First-principles data

crystal; symmetry; method; lowest optical phonon frequency at Γ (imaginary shown as negative) [cm⁻¹]
Bi3Al5Se3; Pmm2, No. 25; GGA-PBEsol; 29.76
CaSbN; P21/m; GGA-PBEsol; 80.64